First-principles data

- TiCrCoNiSb2 in R3m, 2 + 2 superlattice: GGA-PBEsol magnetic moment 0.5 μB/atom
- cubic SnSiO<sub>4</sub> in F-43m, cubic: PBE+D3(BJ) CBM effective mass 0.48 m0
- SbAsFeGaO6 in R3, 1 + 1 superlattice: PBE+rVV10L+U (remark: not the ground state) magnetic moment 0.5 μB/atom
- vacancy-ordered double perovskite cesium hexabromostannate(IV) in Fm-3m, cubic: r²SCAN atomic volume 37 Å³ per atom
- trigonal In<sub>3</sub>PSb<sub>2</sub> in P3m1, trigonal: GGA-PBEsol mass per unit volume 5.447 g/cc, nearest-neighbor distance averaged over all atoms 2.682 Å, unit-cell parameter a 4.459 Å, cell length c 10.96 Å, average bond length from P to its 4 closest atoms 2.638 Å
- rhombohedral Nb<sub>2</sub>S<sub>2</sub>TeSe in R3m, rhombohedral, 1:1 superlattice: rev-vdW-DF2 density of states N(E) averaged over approximately E<sub>F</sub> ± 0.4 eV 0.748 states/eV per atom
- tetragonal Cu<sub>6</sub>PdRhN<sub>2</sub> in P4/mmm, tetragonal, 1:1 superlattice: BLYP K<sub>0</sub> 150 GPa
- Al<sub>2</sub>SeS, ultrathin sheet, bilayer, 0° twist, Se at the hollow site: HSEsol (remark: doubtful) electron affinity χ 4.0 eV
- InSe, sheet, two layers, turned 180°, Se over a hollow: HSEsol E<sub>vac</sub> − E<sub>VBM</sub> 6.1 eV
- TaSiC2 in I-42d: r2SCAN+SOC density of states N(E) averaged over approximately E<sub>F</sub> ± 0.4 eV 0.436 states/eV per atom
- orthorhombic FeCoPt<sub>2</sub>Pd<sub>2</sub>Ni<sub>2</sub> in Pmmm, orthorhombic, 2:2 superlattice: GGA-PBEsol magnetic moment 1.0 μB/atom
- Ga<sub>2</sub>SeS, ultrathin sheet, 180°-twisted bilayer with S in the hollow position: DFT-LDA (remark: doubtful) E<sub>vac</sub> − E<sub>VBM</sub> 5.7 eV
- tetragonal SrCaH<sub>4</sub> in P4/mmm, tetragonal, 1:1 superlattice: PBE+D3(BJ) atomic volume 15 Å³ per atom
- rhombohedral SnGe<sub>3</sub>Te<sub>2</sub>Se<sub>2</sub> in R3m, rhombohedral, 2:2 superlattice: GGA-PBEsol (remark: doubtful) hole effective mass (harmonic mean over directions) 0.142 m0
- nickelous bromide (NiBr<sub>2</sub>), ultrathin sheet, untwisted bilayer, Br over a subsurface Br site of the other layer: PBE+D3(BJ) calculated electronic band gap 0.7 eV
- LiNbNCl in P-6m2: GGA-PBEsol calculated electronic band gap 0.0 eV